Calculations on CaAgGe2 (P21/m) with r²SCAN yield a perceptual lightness L* of 72, a redness (a*) of -2, a b* value of -4 and a C* value in CIELAB color space of 5.